Computed values

HfZrSe2Te2 in P2/m by optB88-vdW => average DOS within approximately ±0.4 eV of the Fermi level 0.224 states/eV per atom
Fe4CoPt2Ni in Amm2 by PBEsol => average DOS within approximately ±0.4 eV of the Fermi level 1.059 states/eV per atom, spin polarization around the Fermi energy -33.44 %, largest local magnetic moment (spin contribution) 2.636 Bohr magnetons
A15 Mo3Ga in Pm-3n, neutral Ga-on-Mo antisite, 32-atom cell by PBEsol => average DOS within approximately ±0.4 eV of the Fermi level 0.517 states/eV per atom
Cu2Al3 in P-3m1, indium dopant on a copper site, on 1 of 12 sublattice sites by rVV10 => average DOS within approximately ±0.4 eV of the Fermi level 0.314 states/eV per atom
rhombohedral Bi in R-3m by RPBE+SOC (remark: doubtful) => average DOS within approximately ±0.4 eV of the Fermi level 0.211 states/eV per atom
AuCuSn2 in R3, silver dopant on a gold site (site 1 of 3), on 1 of 6 sublattice sites by r2SCAN+rVV10 => average DOS within approximately ±0.4 eV of the Fermi level 0.319 states/eV per atom
Mg7La in P4/mmm, neutral Mg vacancy (site 3 of 4), under +2% of biaxial strain in the (001) plane, 64-atom cell by r2SCAN => average DOS within approximately ±0.4 eV of the Fermi level 0.494 states/eV per atom
Cu2OSe in P-4m2, F substituting for O, 25% F by LDA => average DOS within approximately ±0.4 eV of the Fermi level 0.409 states/eV per atom